Computed values

r2SCAN+rVV10 predicts that C₁₈H₁₂Br₂O₂ (P2₁) has a 4p-projected electron count per Br site in the occupied bands of 5.0 and an occupied Br 4p band center relative to the valence band maximum of -3.20 eV.